When GeCl4/Mo(110), clean surface (coverage 0.89 per nm², reacted: split into Ge (on Mo) and 4 × Cl (on Mo), 4 Ge-Cl bonds opened) is calculated with rev-vdW-DF2, the shortest Ge-Mo bond length between adsorbate and surface is 2.52 Å.
When the decomposition of chemisorbed or physisorbed CH3CHCH to surface-bound CH3CCH and H on Al/Rh-terminated RhAl(110) is calculated with RPBE//rev-vdW-DF2, the forward barrier Ea,fwd, referenced to the adsorbed reactant is 0.75 eV.
We ran DD-PBE0 on hydrogen interstitial (H_i) in a-In-Ga-Zn-O with In:Ga:Zn = 1:1:4 (S3 (156-atom structural model)) (remark: a learned potential made the glass; not checked against measurements) and found that its (+1/-1) CTL below the CBM (minimum-energy site for each charge, hydridic H only at -1) is -0.41 eV and its (+1/-1) charge transition level below the conduction band minimum, between the most stable site of each charge state is -0.32 eV.
When In2O3 (Ia-3) with Y on 3.12% of the In sites (9.5×10²⁰ cm⁻³) (periodic array of neutral dopants, site beside 6 O, at the undoped r2SCAN lattice, site symmetry 2, no spin-orbit coupling) is calculated with HSE06 on r²SCAN geometries (remark: not checked against measurements; another form is close in energy, and other methods may prefer it), the v_doped/v_undoped (conduction band velocity, supercell folding corrected, at the filling level for one electron per dopant) is 0.98, the spectral weight of the unfolded conduction band at the level corresponding to one electron per dopant is 97 %, the proportion of conduction-band wavefunction weight on Y sites at EF assuming one electron per dopant is 0.6 % and the replaced-atom character of the undoped conduction band at the energy corresponding to a filling of one electron per dopant is 1.6 %.
When interstitial N at the (10 -6 -4 1)/(8 -6 -2 -9) asymmetric grain boundary (70°) of hcp Ru (site 42 of 130, sorted from most to least stable with an ML potential, 0.99 solute atoms nm⁻²) is calculated with r²SCAN + Landauer transport (remark: this method missed its lab check on pure metals' clean boundaries), the ΔγGB (specific resistance change from the clean GB) is 0.074 fΩ m², the Sharvin-corrected specific resistance is 0.834 fΩ m², the mean electron reflectance with the (10 -6 -4 1) grain as the incident side is 54.1 %, the mean electron reflectance with the (8 -6 -2 -9) grain as the incident side is 59.6 % and the area-normalized Landauer conductance is 0.6813 ×10¹⁵ S/m².
We ran ωB97M-V//ωB97X-D3(BJ) on gaseous TaCl(OH) (name: chloro(hydroxo)tantalum) (remark: the doublet is spin-contaminated, so the true gap may differ much; a ground state's spin is unsure) and found that its relative electronic energy of the doublet state (quartet = 0) is -0.12 eV.
When the reaction H2O(g) + H* → OH* + H2(g) (exchange with a surface group; the molecule's H atom bonds to the surface group's H atom, and the rest of the molecule stays on the surface) at a surface Ga atom on GaN(0001):H (θ_H = 0.75 ML, cell area 1.05 nm²) is calculated with rev-vdW-DF2//r²SCAN+rVV10 (remark: not checked against measurements), the adsorption energy before reaction (negative if bound) is -1.18 eV, the E(separated products) − E(separated reactants) is -0.38 eV, the ΔE_rxn from the separated reactants to the adsorbed products, prior to desorption is -0.54 eV and the desorption energy of the gas-phase product is 0.16 eV.
We ran PBE0-D3(BJ)/SMD//B3LYP-D4 on oxidative attack of HO2⁻ on the Ge–H bond of the germanium model cluster GeH(GeH3)(OH)-H in water (+3 explicit H2O, 1 M etchant, 1-step oxidation, alternative to the lowest route found) (remark: this method missed its lab check; ωB97M-V's barriers for Ge and SiGe are far above those from measured etch rates) and found that its Gibbs free energy of activation ΔG‡ at 25 °C for the greatest climb from the reactants or any previously reached minimum is 106.7 kJ/mol.
When the reaction SiMe3(NHSiMe3) → SiMe3* + NHSiMe3* (SiMe3(NHSiMe3) = hexamethyldisilazane) on non-crystalline HfO2 with 6.7 surface OH groups per square nanometer (simulation cell cross-section 1.19 nm²) is calculated with r²SCAN+rVV10 (remark: a product has no bond to the surface, and might desorb; one patch of a glass that a learned potential made), the Si–O bond length of the newly formed bond in the product is 1.67 Å and the N–Hf bond length of the newly formed bond in the product is 2.08 Å.
When the reaction Si-O + H2O → Si-OH + H-O of one molecule with one Si-O bond in vitreous CaMgSi2O6 (on average for 3 bonds taken as representative) is calculated with rev-vdW-DF2 on r²SCAN+rVV10 geometries (remark: barely checked against measurements; a learned potential made the glass; probably about 0.2 eV too low, to judge by coupled cluster on molecules; the search is unsure in glasses with a metal; at some sites the attacked bond doesn't fully break; at some sites a higher saddle may lie on the way; at some sites it includes a lasting rearrangement of the glass), the reaction barrier measured from the free molecule and the empty glass is 1.20 eV.
When the vacancy–H complex (V(Zn)–H(i)) in B4 zinc oxide (charge -1, Cs symmetry, local vibrational mode: the 2nd highest of 5 found about its light atoms, a bend or wag of H across its bond to O) is calculated with RPBE at r²SCAN's lattice (remark: further local modes may be missing), the harmonic wavenumber ν̃ is 862 cm⁻¹.
We ran transition-state theory on r²SCAN+rVV10 on the reaction O-H* + SiH(NMe2)3 → O-SiH(NMe2)2* + HNMe2 (SiH(NMe2)3 = tris(dimethylamino)silane) on methylated a-SiO2 slab modeling SiOCH, bearing 2.8 Si-CH3 groups and 1.4 OH groups per nm² (lateral cell area 1.45 nm², under 10 Pa of gas) (remark: this method missed its lab check on sticking probabilities; a higher saddle may lie on the way; one patch of a glass that a learned potential made; the slab may have a lower form) and found that its kB T² d ln k/dT for the reaction from the adsorbed state at 250 °C is 0.57 eV, its log10 A (s⁻¹), reaction from the adsorbed state, 250 °C is 11.3, its log10(k/s⁻¹) from the adsorbed state at 250 °C is 5.8, its log kb (base 10, backward reaction, s⁻¹) at 250 °C is 10.1 and its log10 of the probability of reaction per gas-surface collision at 250 °C is -5.2.
We ran r²SCAN-D4/SMD//B3LYP-D4 on aqueous Si-N acid hydrolysis of Si(NHSiH3)2(NH2)-NH2 (SiN cluster model) with H3O⁺ (3 additional explicit waters, etchant concentration 1 mol/L, associative mechanism, alternative to the lowest-energy path located) (remark: this method missed its lab check; ωB97M-V's Si-N barriers are far below those from measured etch rates) and found that its Gibbs free energy of activation ΔG‡ at 25 °C for the greatest climb from the reactants or any previously reached minimum is 25.0 kJ/mol.
We ran hybrid DFT (HSE06) on Cl occupying the oxygen site in amorphous 2:1:1 In-Ga-Zn oxide (parent site O, CN = 4: Zn (1.94 Å), In (2.12, 2.14, 2.19 Å)) (remark: a learned potential made the glass; not checked against measurements; one site in one model; includes a lasting rearrangement of the glass) and found that its energy change on filling the oxygen vacancy from ½Cl2 (charge 0 before and +1 after, Fermi level at the conduction band edge, negative if favourable) is -1.61 eV and its energy change on filling the oxygen vacancy from ½Cl2 (charge +2 before and +1 after, Fermi level at the conduction band edge, negative if favourable) is -1.89 eV.
When a Zn atom (bonded to 4 O; 2.59 Å from the defect) at interstitial H (charge +1; as a hydroxyl; nearest metals In at 2.6 Å, Zn at 2.6 Å, In at 2.7 Å, In at 3.1 Å and In at 3.2 Å) in amorphous In-Zn-O with In:Zn = 2:1 is calculated with LAK on r²SCAN geometries (remark: such values missed their lab check; a learned potential made the glass; includes a lasting rearrangement of the glass), the C_Q (e²qQ/h) of ⁶⁷Zn is -20.7 MHz.
We ran transition-state theory on rev-vdW-DF2//r²SCAN+rVV10 on the reaction [C6H6N]* + MoCp2H2 → H* + [C6H6N]MoH(C5H5)2 (MoCp2H2 = bis(cyclopentadienyl)dihydridomolybdenum) at a full inhibitor layer of aniline (bound by aniline → C6H6N* + ½ H2; 4.5 per nm²) on bare TiN(100) (1.78 nm² cell, gas at 10 Pa) (remark: not checked against measurements; from a constrained structure, not a true saddle; its electronic state is in doubt; with estimated vibrations) and found that its log10(k/s⁻¹) from the adsorbed state at 250 °C is -36.7.
We ran LAK on r²SCAN geometries on an H atom (neighbours Ga at 1.55 Å (which has 3 O); nearest O at 2.74 and 2.85 Å) at an O vacancy holding one H (charge 0; as H on metal; the missing O was bonded to 2 Ga and 2 Zn; nearest metals Ga at 1.8 Å, Zn at 2.6 Å, Zn at 2.8 Å, Zn at 3.3 Å and Ga at 3.4 Å) in amorphous Ga-Zn-O with Ga:Zn = 1:2 (remark: not checked against measurements; a learned potential made the glass; this form is never the stable one in HSE06) and found that its isotropic hyperfine coupling a_iso(¹H) is 6.5 MHz, its ¹H A-tensor principal value (smallest by absolute value) is 4.7 MHz, its principal ¹H hyperfine coupling constant of intermediate magnitude is 5.3 MHz and its ¹H hyperfine coupling tensor principal component (largest in magnitude) is 9.5 MHz.
We ran hybrid DFT (HSE06) on F on C's site next to P on Si's site in 4H-SiC (space group P63mc) (4H polytype, charge +1, spin 1/2, on the hexagonal site of Si and the quasi-cubic site of C, about C1 symmetry, nucleus: Si with 3 C at 1.86 to 1.88 Å, with the most spin) and found that its spin-up minus spin-down electron count in the atom's Voronoi cell is 0.434 electrons, its s contribution to the site's PAW-sphere spin magnetisation is 0.048 electrons and its integrated p spin density inside the atomic PAW sphere is 0.181 electrons.
We ran ωB97M-V//ωB97X-D3(BJ) on the gas-phase ion-pair formation e⁻ + GeCl2(NMe2) → GeCl2⁻ + NMe2⁺ + e⁻ (remark: not checked against measurements; a ground state's spin is unsure; the ion is taken intact, though it has a lower isomer) and found that its 0 K thermochemical threshold energy is 8.55 eV.
When a neutral C atom on N's site in clean AlN(11-20) (1.07 nm² cell) is calculated with HSE06-D3(BJ)//r²SCAN+rVV10 (remark: r2SCAN+rVV10 missed its lab check), the segregation energy from the fifth atomic layer to the top atomic layer (negative if favourable) is -1.13 eV, the segregation energy from the fifth atomic layer to the second atomic layer (negative if favourable) is -0.22 eV, the segregation energy from the fifth atomic layer to the third atomic layer (negative if favourable) is -0.22 eV and the segregation energy from the fifth atomic layer to the fourth atomic layer (negative if favourable) is -0.01 eV.
We ran r²SCAN on r²SCAN+rVV10 geometries on La impurity replacing Hf at the 180° DW on (100) in the polar o-phase (Pca2_1) of HfO2 (tetragonal mode preserved across the wall, polar layers in registry, charge state -1, defect at (0.5, 0, 0.5) in the nonpolar parent cell, one defect per 51 Å² of wall, wall motion with O remaining inside its cation tetrahedron) (remark: not checked against measurements; the fixed cell favours places midway through a step; depends on the cell's width; uncorrected for its images' field, which can attract the wall) and found that its easier-direction activation barrier for a domain-wall step across the defect is 0.014 eV, its energy barrier for the domain wall to step through the defect in the harder direction is 0.016 eV, its overall DW propagation barrier across the defect site (easier direction) is 0.412 eV and its ΔE_barrier for the DW to pass the defect, overall, harder direction is 0.413 eV.
When a Zn atom (bonded to 5 O; to 4 O without the defect; 3.25 Å from the defect) at an O vacancy holding one H (charge -1; as H on metal; the missing O was bonded to 1 In and 2 Ga; nearest metals Ga at 1.5 Å, Zn at 1.6 Å, Zn at 2.3 Å, Ga at 2.5 Å and Ga at 3.0 Å) in amorphous InGaZnO4 is calculated with DFT (r2SCAN) (remark: such values missed their lab check; a learned potential made the glass; metals trap two of the electrons, and in HSE06 such forms are almost never as stable as charge +1), the C_Q (e²qQ/h) of ⁶⁷Zn is 15.6 MHz and the quadrupolar asymmetry is 0.84.
When the gas-phase dissociative electron attachment e⁻ + GeCl3(NHtBu) → GeCl2(NHtBu)⁻ + Cl is calculated with B2GP-PLYP-D3(BJ)//ωB97X-D3(BJ) (remark: not checked against measurements), the 0 K thermochemical threshold energy is 0.79 eV.
When Cu divacancy in copper (Cu) (space group Fm-3m) is calculated with DFT (r2SCAN) (remark: not checked against measurements), the Eb (2 × Cu vacancy, > 0 is attractive) is 0.04 eV.